Calculated properties

sodium calcium copper hydride NaCaCu$_{2}$H$_{6}$ (P4/mmm) by DFT-r2SCAN → phonon-limited resistivity at room temperature along the most conductive direction (r2SCAN, with any spin-orbit correction) 8.88 micro-ohm cm
Ag$_{2}$TeCl$_{6}$ (P$\bar{3}$1m) by r²SCAN+rVV10 → shear modulus G 9 GPa, elastic modulus 26 GPa
CuTeSeBr (P2$_{1}$/c) by r²SCAN+rVV10 → ρ 5.46 g/cm³, decomposition energy ΔE$_{d}$ (compound minus competing phases) -23 meV per atom, cohesive energy per atom 2.97 eV atom⁻¹
thallium barium copper oxide TlBaCuO$_{2}$ (Pnma) by r²SCAN+U → net spin moment 0.00 μ_B/atom
intermetallic LiLuNi$_{2}$Zn$_{2}$ (Cmmm) by DFT-r2SCAN → mean atomic volume 14.6 A^3/atom
Ba$_{4}$GeSb$_{4}$ (P$\bar{4}$3n) by DFT-HSE06 → calculated bandgap energy 0.93 eV
MgMnS2 (Pmn21), (010) surface by r²SCAN+rVV10 → surface energy per unit area 1.14 J/m2
Zn2OSe (I-42d) by DFT-r2SCAN → shear modulus G 35 GPa, elastic modulus 95 GPa
Ca$_{4}$SbBr$_{5}$ (I4$_{1}$/amd) by r²SCAN, of the electrons alone, at long wavelengths → index of refraction (n) 1.996, birefringence magnitude 0.041
barium bismuth oxide Ba$_{6}$Bi$_{7}$O$_{21}$ (R$\bar{3}$) by DFT-r2SCAN → width of the transparency window above the lowest plasmon 0.53 eV, hyperbolic bandwidth 0.00 eV, chroma C* 19, CIE L* 33, a* value -10, CIELAB yellow-blue coordinate b* -16
PtGeS (Pca2$_{1}$) by r²SCAN+rVV10 → mean atomic volume 16.9 A^3/atom
Lu4C3 (I-43d), (100) surface by DFT-r2SCAN → vacuum work function 3.11 eV
aluminum rhodium oxide AlRhO$_{3}$ (R3m), temperature: 300 by Boltzmann equation in r²SCAN → r2SCAN BTE lattice thermal conductivity at room temperature, averaged over x, y and z 90.47 W/mK, lattice thermal conductivity along the least conductive direction at room temperature (r2SCAN) 47.5 W/mK, κ$_{ph}$ anisotropy ratio (max/min, 300 K, r2SCAN-BTE) 2.35, ⟨Γ/ω⟩ (phonon BTE, r2SCAN, 300 K) 0.41 %, fraction of the phonon thermal conductivity carried by interband tunneling at room temperature (r2SCAN BTE) 0.21 %
tantalum beryllium gallium carbide Ta$_{3}$Be$_{2}$GaC (Fd$\bar{3}$m) by DFT-PBEsol → E$_{form}$ -0.41 eV atom⁻¹
intermetallic CaCuZnAl$_{3}$ (P$\bar{6}$m2) by DFT-r2SCAN → E$_{form}$ -0.29 eV atom⁻¹
calcium gallium oxide CaGa$_{2}$O$_{4}$ (Fd$\bar{3}$m), temperature: 300, carriers: electrons, doping: 19 by r²SCAN's bands with HSE06's correction to the gap (with spin-orbit coupling) → calculated E$_{g}$ (with SOC) 4.54 eV
MoS2 (P63/mmc), start: r²SCAN by GW (G0W0 from r²SCAN) → calculated bandgap energy 1.16 eV
InPCl8 (I-4), gap: G0W0 by G0W0 from r²SCAN → minimum vertical gap from one-shot GW before the excitonic correction 6.59 eV
cobalt iridium silicide CoIrSi$_{4}$ (I4$_{1}$/amd), spin-orbit: if heavy by Eliashberg theory (on r²SCAN's linear response, with PBEsol's spin-orbit correction) → T$_{c}$ (iso. Eliashberg, r2SCAN, incl. any SOC correction) 3.7 K, anisotropic Eliashberg Tc with the r2SCAN functional (incl. SOC correction, if any) 4.0 K, electron-phonon coupling strength from r²SCAN with any correction for spin-orbit interaction 0.66, r2SCAN logarithmically averaged phonon energy ħω_log, with the spin-orbit coupling correction if any 16.7 meV, Sommerfeld coefficient γ (r2SCAN, SOC-corrected where applicable) 7.61 mJ/(mol K²), clean-limit London penetration depth (r2SCAN, with any spin-orbit correction) 55 nm
Nb3Tc4Ga2 (I4/mmm) by DFT-r2SCAN → ρ 9.68 g/cm³, cohesive energy per atom 5.84 eV atom⁻¹, total density of states (TDOS) at E$_{F}$ 0.917 per eV per atom
Mg3B5C (P-62m) by DFT-r2SCAN → ρ 2.82 g/cm³, decomposition energy ΔE$_{d}$ (compound minus competing phases) 2 meV per atom, cohesive energy per atom 5.03 eV atom⁻¹, total density of states (TDOS) at E$_{F}$ 0.10 per eV per atom
gadolinium hafnium oxide Gd$_{2}$HfO$_{5}$ (Cmcm) by Boltzmann equation in the hybrid HSE06 (remark: without scattering by spins) → ratio of κ$_{L}$ along the most conductive direction to that along the least conductive at room temperature (Boltzmann transport, HSE06) 1.66, κ$_{L}$ along the lowest-κ direction at room temperature (HSE06, BTE) 7.14 W/mK, average lattice thermal conductivity at room temperature from the Boltzmann transport equation (HSE06) 9.73 W/mK, average lattice thermal conductivity at room temperature for a grain size of 20 nm (HSE06) 3.6 W/mK
intermetallic ScPt$_{2}$In$_{2}$ (P6$_{3}$/mmc) by DFT-r2SCAN → bulk modulus B 114 GPa
titanium niobium oxide TiNbO$_{4}$ (C2/c) by r²SCAN+U → E$_{form}$ -3.05 eV atom⁻¹
yttrium aluminum oxide YAlO$_{3}$ (P6$_{3}$cm), temperature: 300 by Boltzmann equation in r²SCAN → directionally averaged lattice contribution to the thermal conductivity at room temperature (DFT, r2SCAN) 9.3 W/mK, lowest directional κ$_{L}$ at room temperature (r2SCAN, phonon BTE) 8.28 W/mK, κ$_{ph}$ anisotropy ratio (max/min, 300 K, r2SCAN-BTE) 1.39, ⟨Γ/ω⟩ (phonon BTE, r2SCAN, 300 K) 2.57 %, fraction of the phonon thermal conductivity carried by interband tunneling at room temperature (r2SCAN BTE) 8.69 %; vs experiment: YAlO3 (orthorhombic, Pnma): thermal conductivity = 11 W/(m K) (single crystal, 300 K, undoped)
thorium boride ThB$_{4}$ (P4/mbm) by DFT-r2SCAN → v$_{F}$ (rms) 6.77 10⁵ m/s, ω$_{p}$,a 4.09 eV, plasma energy along the b direction 4.09 eV, ω$_{p}$,c 6.14 eV
double perovskite MnNiTl$_{2}$O$_{6}$(112) surface by DFT-r2SCAN → surface energy per unit area 1.13 J/m2
intermetallic ZrNb$_{2}$ (P$\bar{3}$m1) by r²SCAN+rVV10 → bulk modulus B 140 GPa
TaGe2 (P6222) by DFT-r2SCAN → ρ 11.26 g/cm³, decomposition energy ΔE$_{d}$ (compound minus competing phases) 26 meV per atom, cohesive energy per atom 5.44 eV atom⁻¹, total density of states (TDOS) at E$_{F}$ 0.39 per eV per atom; vs experiment: density = 11.392 g/cm³ (CrSi2 type, X-ray density)
W3Se2S4 (P-3m1) by r²SCAN+D4 → net spin moment 0.00 μ_B/atom
Hf$_{3}$ON$_{3}$ (P4/mmm) by DFT-r2SCAN → ρ 11.46 g/cm³, cohesive energy per atom 7.24 eV atom⁻¹, total density of states (TDOS) at E$_{F}$ 0.161 per eV per atom
NaCuMgTiO4 (P21/m) by r²SCAN+U → E$_{form}$ -2.49 eV atom⁻¹